First-principles data

We ran vdW-DF2 on Si and found that its TO phonon at Γ is 490 cm⁻¹ and its LO phonon at Γ is 490 cm⁻¹. Experimentally, it has a zone-centre TO phonon of 520 cm⁻¹ (diamond, single crystal, Raman) and a zone-centre LO phonon of 520 cm⁻¹ (Raman scattering). When ceria (CeO₂) (Fm3̄m, no. 225) is calculated with MS2, the TO phonon at Γ is 267 cm⁻¹. As measured, CeO2 (Fm-3m) has a zone-centre TO phonon of 275 cm⁻¹ (F1u mode). When tetragonal SrMoO₄ is calculated with r2SCAN+D3 (remark: the highest polar mode's), the TO phonon at Γ is 814 cm⁻¹. When RbClO₃ (R3m, no. 160) is calculated with DFT-LDA (remark: the highest polar mode's), the TO phonon at Γ is 936 cm⁻¹. We ran r2SCAN0 on spinel ZnCo₂O₄ (remark: the highest polar mode's) and found that its TO phonon at Γ is 712 cm⁻¹. We ran revPBE+D3 on rock-salt KF and found that its TO phonon at Γ is 174 cm⁻¹. When KF (Fm-3m) is measured, the zone-centre TO phonon is 190 cm⁻¹ (cubic). We ran PBE0 on NaCl and found that its TO phonon at Γ is 158 cm⁻¹. As measured, NaCl (Fm-3m) has a zone-centre TO phonon of 165 cm⁻¹ (300 K, absorption spectra). When olivine LiNiPO₄ is calculated with r2SCAN+D4 (remark: the highest polar mode's), the TO phonon at Γ is 1138 cm⁻¹. When cubic BaF₂ (Fm3̄m, no. 225) is calculated with DFT-LDA, the TO phonon at Γ is 200 cm⁻¹. When it is measured, the zone-centre TO phonon is 184 cm⁻¹ (fluorite, F1u mode, infrared). We ran rev-vdW-DF2 on zinc-blende ZnS and found that its TO phonon at Γ is 268 cm⁻¹. Experiment gives ZnS (F-43m) a zone-centre TO phonon of 273 cm⁻¹ (zincblende, k = 0). When alpha-CsCl (Pm-3m) is calculated with r2SCAN meta-GGA, the TO phonon at Γ is 94.6 cm⁻¹. In the lab, it shows a zone-centre TO phonon of 100 cm⁻¹ (CsCl type, infrared absorption). We ran HSEsol on zinc-blende InSb (F-43m) and found that its TO phonon at Γ is 183 cm⁻¹. When InSb (F-43m) is measured, the zone-centre TO phonon is 180 cm⁻¹ (300 K).